compound & case & method & remark & atomic layer deposition window, upper temperature (scanned 50–400 °C) [°C] \\
\hline
plasma-free ALD of Ru metal on Ru(0001) with bis(cyclopentadienyl)ruthenium(II) and N2H4 & doses: 10 Pa for 2 s then 100 Pa for 10 s, with 5 s purges & a mean-field microkinetic model on optB88-vdW//rev-vdW-DF2 (worse than guessing on published processes) & this model missed its lab check; the model has no sink for the precursor's carbon, so any that stays limits growth; no sign that the precursor is stable; near this end, the cycles swing, perhaps falsely, and their mean is taken & 400 \\